Simulation summary

With ωB97M-V/SMD//B3LYP-D4 with no outer waters, we obtain for [In(NH2OH)2(H2O)4]³⁺(aq) (octahedral, singlet, ligand bound by 2 O on N, protonated at amine N ×2; ligand, in any protonation state: hydroxylamine) an IAO partial charge of In of 1.67 e, a mean IAO group charge of a coordinated NH2OH unit of 0.28 e, a mean q_IAO per H₂O ligand of 0.19 e and an IAO charge on the most positive H of 0.448 e.
With ωB97M-V/SMD//B3LYP-D4 with no outer waters, we obtain for [In(SO4)(OH)(H2O)4] in water (octahedral, singlet, ligand bound by 1 sulfuryl O; ligand, in any protonation state: sulfate) an IAO partial charge of In of 1.62 e, a Σq_IAO over the SO4 ligand of -1.53 e, a mean q_IAO per H₂O ligand of 0.13 e, a net charge of the coordinated OH group in the intrinsic atomic orbital basis of -0.61 e and an IAO charge on the most positive H of 0.440 e.